Computed values

crystal & space group & method & remark & result \\
\hline
rhombohedral Li₂CaNiO₃ & R3m, #160 & r2SCAN meta-GGA & the magnetic order is undecided & site magnetic moment (max.) 1.64 μB; saturation magnetization 0.34 T; lowest energy among non-FM spin configurations, referenced to FM 0.0 meV per magnetic atom \\
MnAl2Si & P63/mmc & r2SCAN meta-GGA & - & density 4.17 g cm⁻³; E_compound − E_competing phases 58 meV/atom; cohesive energy Ec 3.96 eV per atom; density of states at the Fermi level 0.30 per eV per atom \\